DFT results

| compound | space group | theory | largest sphere-integrated spin magnetic moment [μB] |
|---|---|---|---|
| TcTlNaCl₆ | P3̄1c, trigonal | r²SCAN+rVV10 | 2.06 |
| Mn3Sb5O9I3 | P-1 | r²SCAN+U+rVV10 | 4.15 |
| WCoSrBaO₆ | R3m, rhombohedral | r²SCAN+U | 2.63 |
| GeIrO₄ | Cmmm, orthorhombic | r2SCAN | 0.36 |